Simulation summary

We ran optB88-vdW//rev-vdW-DF2 on PF3(ads) → PF2(ads) + F(ads) on NiSi(111) with mixed Ni/Si termination (remark: not checked against measurements) and found that its reaction energy E_rxn, non-interacting separate adsorbates is -1.13 eV. When gaseous [BMe2I]2 is calculated with PBE0-D3(BJ), the B-C bond distance, center to ligand is 1.569 Å, the shortest center-to-ligand B-I distance is 2.387 Å, the longest boron-iodine distance from centre to ligand is 2.390 Å, the intrinsic atomic orbital charge on the central B is 0.10 e, the net Bader charge on the B center is 1.64 e and the separation of the two central atoms is 3.173 Å. We ran transition-state theory on r2SCAN+rVV10 on the reaction Ru(tmm)(CO)3 → Ru(tmm)(CO)2* + CO (Ru(tmm)(CO)3 = tricarbonyl(trimethylenemethane)ruthenium) at a full inhibitor layer of (dimethylamino)trimethylsilane (bound by SiMe3(NMe2) + H* → SiC3H9* + C2H7N; 2.7 per nm²), less one molecule per cell, on amorphous Al2O3 surface with an OH density of 7.2 nm⁻² (10 Pa gas pressure, 1.11 nm² cell) (remark: not checked against measurements; one patch of a glass that a learned potential made; the slab has a lower form; with estimated vibrations) and found that its kB T² d ln k/dT for the reaction from the adsorbed state at 250 °C is 1.69 eV, its log10 of the prefactor of the reaction from the adsorbed state in s⁻¹ at 250 °C is 13.0, its log10 of the rate constant from the adsorbed state in s⁻¹ at 250 °C is -3.3, its lg(k_rev/s⁻¹), T = 250 °C is 11.6 and its log10 γ (γ = reaction probability per collision) at 250 °C is -14.8. When the noncentrosymmetric orthorhombic Pca2₁ polymorph of ZrO2 (polar-phase (111) in-plane lattice, ε∥ = +3%, this phase in its lowest-energy epitaxial orientation) is calculated with PBEsol (remark: not checked against measurements), the pseudocubic lattice parameter, shortest axis is 5.114 Å, the intermediate edge length of the pseudocubic cell is 5.116 Å and the longest pseudocubic lattice constant is 5.327 Å. We ran r2SCAN+rVV10 on WF6 adsorbate on the clean (111) surface of rhodium (adsorbed as the whole molecule, 1.01 per square nanometre) (remark: this method missed its lab check) and found that its electronic adsorption energy ΔE_ads, exothermic negative is -0.76 eV. When an O atom (in C9H21HfO3; bonded to C and Hf, and to Hf of the surface; one of 2 alike) of the adsorbed product of the step O-H* + Hf(OiPr)4 → O-Hf(OiPr)3* + iPrOH on surface-hydroxylated m-HfO2(-111) (2.3 OH_t and 2.3 OH_br per nm²) (coverage = 0.76/nm2) is calculated with PBEsol ΔSCF on r2SCAN+rVV10 geometries (remark: not checked against measurements; the product may have lower forms), the core-level O 1s binding-energy shift (relative to O bonded to C and Hf in gaseous Hf(OiPr)4) is 0.18 eV. We ran ωB97M-V//ωB97X-D3(BJ) on the gas-phase dissociative electron attachment e⁻ + MoCp2Br2 → MoCpBr2⁻ + Cp (remark: not checked against measurements) and found that its thermochemical threshold Eth(0 K) is 0.77 eV. We ran r2SCAN+rVV10 on tin incorporated on the arsenic sublattice (Sn_As) in indium aluminum arsenide (In3AlAs4) in No. 215 (ordered alloy) (remark: the spin is unsure) and found that its number of unpaired electrons (q = 0) is 1 and its number of unpaired electrons (q = -1) is 0.0. We ran rev-vdW-DF2 on gaseous Ti(C4H10Se)2Cl4 (C4H10Se has SMILES CC[Se]CC) (from the crystal with space group P21/c, 4 formula units per primitive cell) and found that its total dipole moment μ_tot is 5.17 D, its d_avg(Ti–Cl) is 2.268 Å and its d_avg(Ti–Se) is 2.813 Å. When zirconium on a lattice site (Zr_Co) in alpha-Co is calculated with RPBE (remark: this method missed its lab check), the relaxation volume ΔV_rel is 10.0 Å3, the slope of the defect formation energy versus biaxial strain in the (001) plane (tensile positive) is -158 meV/% and the dE_f/dε (uniaxial stress ∥ [100], tensile ε > 0) is -45 meV/%. We ran rev-vdW-DF2 on the reaction AlH(Me-amd)* → Al(Me-amd)* + H* on Ru(0001) (Me-amd: N,N'-dimethylacetamidinate) (remark: this method puts whole depositions too far uphill) and found that its reaction energy E_rxn, non-interacting separate adsorbates is -0.15 eV. When the etch step (*O)3Si(CF3) + HF(g) → (*O)2SiF(CF3) + *OH (HF breaking the Si-O back bond) on (101) surface of α-cristobalite SiO2 with a single-silanol density of 4.9 nm⁻² (1.63 nm² supercell) is calculated with r2SCAN+rVV10 (remark: charges from the smooth valence density), the Bader charge QB (reacting O, TS) is -1.56 e, the Bader charge QB (reacting Si, TS) is 3.15 e, the Bader charge QB (reacting F, TS) is -0.80 e and the Bader charge QB (reacting H, TS) is 0.69 e. We ran scalar-relativistic LDA on the Ni–Ba pair (neutral atoms, isolated) (lowest potential curve found, separated-atom asymptote set to zero) (remark: not checked against measurements) and found that its interaction potential at an internuclear distance of 1.3 Å is 30.54 eV, its interaction potential at an internuclear distance of 1.4 Å is 17.25 eV, its interaction potential at an internuclear distance of 1.5 Å is 8.807 eV, its interaction potential at an internuclear distance of 1.6 Å is 3.480 eV, its interaction potential at an internuclear distance of 1.8 Å is -1.805 eV and its interaction potential at an internuclear distance of 2 Å is -3.580 eV. We ran r2SCAN-D4//ωB97X-D3(BJ) on the gas-phase dissociative ionization e⁻ + PdH(acac) → PdH + acac⁺ (rearranged) + 2 e⁻ (acac: acetylacetonato) (remark: not checked against measurements) and found that its thermochemical threshold Eth(0 K) is 11.20 eV. We ran r2SCAN ΔSCF on r2SCAN+rVV10 geometries on a surface O atom (bonded to 3 La, and to Mo of the adsorbate; 0.1 Å below the adsorbate-free surface's top heavy atom) beside the adsorbed product of the step MoO2Cl2 → MoO2Cl* + Cl* on hexagonal La2O3 with a bare (0001) surface (coverage = 0.83/nm2) (remark: its lab check passed, but had no case like this; the product may have lower forms; a little less sure, as it converged slowly) and found that its O 1s core-electron binding energy (CEBE) from the adsorbate-free substrate's vacuum level on a scale anchored to one measured line is 533.52 eV. We ran ωB97X-D3(BJ) on gaseous MoCl3Br (name: bromotrichloromolybdenum) and found that its distance between the central Mo atom and a coordinating Cl atom is 2.222 Å, its Mo–Br interatomic distance is 2.363 Å, its Br–Mo–Cl angle is 109 deg and its chlorine–molybdenum–chlorine angle is 110 deg. We ran rev-vdW-DF2//r2SCAN+rVV10 on tricarbonyl(2,3-dimethylbutadiene)ruthenium adsorbed on bare α-MoO3(010) (coverage 0.77 per nm², intact) (remark: not checked against measurements; the gap nearly closes, so it's sensitive to the cell and method) and found that its electronic adsorption energy ΔE_ads, exothermic negative is -0.50 eV. When cobalt on a lattice site (Co_Zr) in Zr in No. 194 is calculated with r2SCAN, the μ(Co) is 1.74 μB, the relaxation volume ΔV_rel is -11.7 Å3 and the shortest Co-Zr interatomic distance is 2.80 Å. We ran r2SCAN on one N atom replacing one O atom in amorphous Ga-Zn oxide (Ga:Zn atomic ratio 2:1) (O site originally coordinated by three Ga at 1.85, 1.90 and 1.90 Å, Fermi level at the CBM, relative to ½N2 and ½O2) (remark: a learned potential made the glass; not checked against measurements, and a related check on crystals missed; one site in one model) and found that its E_form, charge state +1 is 5.51 eV and its E_form, charge state -1 is 2.95 eV. When Ga-doped wurtzite AlN with Ga on 8.33% of cation sites (stress-free, Al44Ga4N48 SQS supercell, one configuration) is calculated with HSE06, the static relative permittivity εr normal to c at constant strain is 7.85 and the low-frequency dielectric constant for E ∥ c, clamped cell is 9.21. When interstitial tantalum (Ta_i) in β-Si3N4 in No. 176 (charge +3, spin 1, about S6 symmetry, nucleus: Si with 4 N at 1.69 to 1.78 Å, 2.86 Å from the atom with the most spin, mean of 6 alike) is calculated with PBEsol on HSE06 geometries (remark: the isotropic part lacks core polarization), the isotropic hyperfine constant a(²⁹Si) is -4.69 MHz and the ²⁹Si anisotropic hyperfine parameter b (with A∥ = a + 2b) is -0.53 MHz. When an O atom (bonded to 1 In, 1 Ga and 1 Zn; 3.00 Å from the defect) at an O vacancy (charge +2; the missing O was bonded to 2 In and 1 Ga; nearest metals In at 2.5 Å, In at 2.6 Å, Ga at 2.6 Å, Ga at 3.2 Å and Zn at 3.2 Å) in melt-quenched amorphous InGaZnO4 (quench rate 3 K/ps) is calculated with r2SCAN (remark: not checked against measurements; a learned potential made the glass; without the cell's charged background, about 0.2 eV higher per unit of positive charge; with the core hole its sign may differ), the O 1s BE shift (initial state only) vs. mean O BE of the defect-free film is 0.08 eV and the change in the atom's initial-state O 1s binding energy on introducing the defect is 0.39 eV. We ran scalar-relativistic r2SCAN on the Ne–Al pair (neutral atoms, isolated) (most stable electronic state found within the spin-unrestricted approach) and found that its difference between the numbers of majority- and minority-spin electrons at 0.1 Å is 3, its difference between the numbers of majority- and minority-spin electrons at 0.15 Å is 1, its difference between the numbers of majority- and minority-spin electrons at 0.2 Å is 1, its difference between the numbers of majority- and minority-spin electrons at 0.25 Å is 1, its difference between the numbers of majority- and minority-spin electrons at 0.3 Å is 1 and its difference between the numbers of majority- and minority-spin electrons at 0.35 Å is 1. When an O atom (neighbours In at 2.13 Å (which has 6 O), In at 2.16 Å (5 O), In at 2.27 Å (5 O), In at 2.28 Å (6 O)) in amorphous oxide with a metal composition of In:Ga:Zn = 5:1:3 (quenched structure 4, no defects, broadening of 1 eV, energy axis shifted so the ZnO peak matches experiment) is calculated with LAK with a full core hole on r2SCAN geometries (remark: not checked against measurements; a learned potential made the glass), the maximum cross-section σ_max of the 1st of 2 O K-edge absorption peaks is 1.30 Mb and the absolute height of the 2nd of 2 peaks in the oxygen K-edge absorption spectrum is 0.77 Mb.